Calculated properties

| crystal | symmetry | theory | result | experiment |
|---|---|---|---|---|
| SrPtGe3 | I4mm | r2SCAN | mass density 8.068 g cm⁻³; average nearest-neighbour interatomic distance 2.665 Å; unit-cell parameter a 4.515 Å; cell parameter along the c axis 10.11 Å; average Pt-site bond length (5 nearest neighbors) 2.505 Å | a = 4.486, c = 10.136 Å (BaNiSn3 type, powder, X-ray Rietveld refinement) |
| NaCd2AlS4 | I-42m | r2SCAN | mass density 3.485 g cm⁻³; average nearest-neighbour interatomic distance 2.387 Å; unit-cell parameter a 6.075 Å; cell parameter along the c axis 10.41 Å; average Na-site bond length (4 nearest neighbors) 2.720 Å | - |
| Na2SnF6 | P-31m | r2SCAN | mass density 3.822 g cm⁻³; average nearest-neighbour interatomic distance 2.045 Å; unit-cell parameter a 5.430 Å; cell parameter along the c axis 4.741 Å; average Sn-site bond length (6 nearest neighbors) 1.978 Å | Na2SnF6 (tetragonal): density 3.64 g/cm³ |
| CsRbScInO4 | P2/m | r2SCAN | mass density 5.771 g cm⁻³; average nearest-neighbour interatomic distance 2.377 Å; unit-cell parameter a 5.778 Å; b 3.338 Å; cell parameter along the c axis 6.892 Å; ∠(a, c) of the conventional cell 106.8 deg | - |